DFT results

crystal & space group & case & theory & magnetic moment [μB per atom] \\
\hline
cubic NbMn4Cd & F-43m & lattice fixed to that of NbMn4In & rSCAN & 2.17 \\
Ti3Ge & Pm-3n & on the lattice of Ti3Sn & mBEEF & 0.94 \\